First-principles data

* cubic Co2 Cu1 S4 (Fd-3m), at 2.5 GPa: DFT (PBEsol) unit-cell edge length a 9.272 Å, calculated density 5.160 g/cc, mean nearest-neighbour distance 2.207 Å, smallest first-neighbour distance of cobalt 2.210 Å, longest Co–X distance (X = first-shell neighbor) 2.210 Å, volume strain εV -1.772 % [measured: Co2 Cu1 S4 (carrollite, Fd-3m) at ambient pressure: density 4.8 g/cm³; Co2 Cu1 S4 (spinel, Fd-3m) at ambient pressure: a = 9.46 Å]
* orthorhombic Ni2 Pd3 Sb2 (Ibam): DFT (PBE) unit-cell edge length a 6.699 Å, b-axis lattice constant 11.96 Å, c 5.564 Å
* tetragonal Fe1 Mn1 O6 Sr2 (P4/mmm), biaxial ε∥ = +0.75%, (001) plane: DFT (PBEsol) unit-cell edge length a 3.822 Å, c 7.558 Å, calculated density 5.747 g/cc, mean nearest-neighbour distance 2.055 Å, smallest first-neighbour distance of oxygen 1.880 Å, longest O–X distance (X = first-shell neighbor) 1.911 Å
* CdSnO3 (Pnma), +1.5% uniaxial strain along [010]: r2SCAN meta-GGA unit-cell edge length a 5.593 Å, b-axis lattice constant 8.040 Å, c 5.469 Å, calculated density 7.538 g/cc, mean nearest-neighbour distance 2.109 Å, smallest first-neighbour distance of cadmium 2.263 Å [measured: CdSnO3 (perovskite, Pnma): a = 7.8 Å (monoclinic pseudocubic cell, 8 formula units, on the paper's own axes); unstrained CdSnO3 (perovskite type, Pnma): density 7.615 g/cm³ (X-ray cell volume)]